Calculated properties

- In5Al3As8 [Cm], neutral As vacancy (site 3 of 8), 32-atom cell, from the pure elements: PBEsol ΔEf 2.00 eV